DFT results

| crystal | symmetry | theory | remark | total magnetic moment per atom [μ_B/atom] |
|---|---|---|---|---|
| Co3F8 | Cmmm | r2SCAN meta-GGA | - | 0.00 |
| Ta2RuB2 | P4/mbm | GGA-PBE | - | 0.00 |
| BaSrBiTaO6 | F-43m | r2SCAN meta-GGA | - | 0.00 |
| Ce2RhPt4Si3 | P4/nmm | r2SCAN meta-GGA | the magnetic order is undecided | 0.02 |
| SrAu3Zn2 | P6/mmm | r2SCAN meta-GGA | - | 0.00 |
| Nb2Co4AlSi | P4/mmm | r2SCAN meta-GGA | - | 0.62 |
| Mo2Te3S | Cm | r2SCAN+D4 | - | 0.00 |
| Rb2WO4 | C2/m | DFT-LDA | - | 0.00 |
| ScCrO2(OH)2 | Cc | r2SCAN meta-GGA | the magnetic order is undecided | 0.38 |
| CoOsTaO6 | P4_2nm | r2SCAN meta-GGA | - | 0.00 |
| K5V12O6F17 | P4/mmm | r2SCAN+U | - | 0.00 |
| LiSrSF | P4/nmm | r2SCAN meta-GGA | - | 0.00 |